Simulation summary

trigonal SnGeSiO6 (P312) / MACE-MPA-0 (machine-learned potential) / frequency of the lowest Γ-point optical mode (negative values denote imaginary frequencies): 198.0 cm⁻¹
rhombohedral Hf2CN (R3m) / DFT-HSE06 / density of states within about 0.4 eV of the Fermi energy: 0.267 states/eV per atom